Computed values

monoclinic Al3ZnLa6 (space group #11); r2SCAN; energy of formation: -0.31 eV per atom
orthorhombic Pt5Fe2Ge (space group #55); r2SCAN; energy of formation: -0.30 eV per atom